{"compound": "Rh", "space_group": "Fm-3m, no. 225", "system": "H atom adsorption on the (111) surface, H* on the step hcp site, H–Rh bonds: 1 to the step edge and 2 to the terrace, one adsorbate per 8.0 Å step length, non-reconstructed (332) vicinal slab, 12.3 Å terraces, close-packed B-step with a triangular microfacet", "method": "DFT-PBEsol", "height above the unrelaxed step edge [Å]": 0.96, "offset from the unrelaxed step edge towards the lower terrace [Å]": -1.60, "shortest H-Rh distance [Å]": 1.84}
{"compound": "Ir", "space_group": "Fm-3m", "system": "adsorbed atomic O on the (111) surface, unreconstructed, with the B step (close-packed, with a triangular microfacet), on the vicinal (332) surface with terraces 12.5 Å wide, one O per 8.1 Å of step, with O at the step, in an fcc hollow, bonded to 2 Ir of the terrace and 1 Ir of the step's foot", "method": "DFT-PBEsol", "height above the unrelaxed step edge [Å]": -0.89, "offset from the unrelaxed step edge towards the lower terrace [Å]": 2.50, "shortest O-Ir distance [Å]": 2.04}